Calculated properties

α-cristobalite SiO2(101) with 4.9 single silanols per nm², C atom (in C12H31AlN3; bonded to 3 H and C; 1.6 Å above the adsorbate-free surface's top heavy atom; one of 3 alike) of reacted Al(NEt2)3 (turned into C12H31AlN3 (with H from the slab, on O)), coverage 0.61 per nm² by r²SCAN ΔSCF on r²SCAN+rVV10 geometries (remark: not checked against measurements; other products may be lower) → core-level C 1s binding-energy shift (relative to C bonded to 3 H and C in gaseous Al(NEt2)3) -0.06 eV, initial-state part of the C 1s shift (relative to C bonded to 3 H and C in gaseous Al(NEt2)3) 0.56 eV, final-state (screening) part of the C 1s shift (relative to C bonded to 3 H and C in gaseous Al(NEt2)3) -0.62 eV